At the r2SCAN0 level, Bi substituting for Al (6-fold site) in Al2SiO5 [Pnnm] (1 in 8) shows a calculated max. energy gap near E_F of 5.965 eV and a calculated HOMO-LUMO gap of 5.965 eV. As measured, undoped Al2SiO5 (andalusite, Pnnm) has a band gap of 9.2 eV (300 K, normal-incidence specular reflectance).